Computed values

Formula & Symmetry & Theory & Magnetic moment [μB per atom] \\
\hline
hexagonal Ga1 Pb1 Rh2 & P6$_3$/mmc, #194 & r2SCAN & 0.0 \\